Within r2SCAN+rVV10, SiMe3(NMe2) adsorbed on bare W(110) (coverage 0.88 per nm², intact) is found to have a shortest bond from adsorbate N to surface W of 2.42 angstrom, a largest change in Si-N bond length on adsorption of 0.098 angstrom, a largest change in C-N bond length on adsorption of 0.034 angstrom and a largest change in C-H bond length on adsorption of 0.013 angstrom.